With HSE06 on r2SCAN geometries, we obtain for an In atom (with a share of the trapped electrons; neighbours O at 2.11, 2.12, 2.19 and 2.36 Å; nearest metal In at 3.07 Å; 1.75 Å from the defect) at an O vacancy (charge 0; the missing O was bonded to 3 In and 1 Ga; nearest metals In at 1.8 Å, In at 2.0 Å, In at 2.2 Å, Ga at 2.4 Å and Ga at 3.3 Å) in amorphous form of InGaZnO₄ (remark: such values missed their lab check, which had only other elements; a learned potential made the glass) a ¹¹⁵In quadrupole coupling C_Q (eQV_zz/h) of -153 MHz and an asymmetry parameter η of the electric field gradient tensor of 0.26.

With r2SCAN, we obtain for an In atom (bonded to 6 O; 3.06 Å from the defect) at interstitial H (charge -1; as H on metal; nearest metals In at 1.7 Å, In at 2.1 Å, Zn at 2.9 Å, Ga at 3.0 Å and In at 3.1 Å) in non-crystalline In–Ga–Zn oxide with [In]:[Ga]:[Zn] = 4:2:3 (remark: such values missed their lab check, which had only other elements; a learned potential made the glass; usually not the lowest form at this charge) a ¹¹⁵In quadrupole coupling C_Q (eQV_zz/h) of 74 MHz and an asymmetry parameter η of the electric field gradient tensor of 0.69.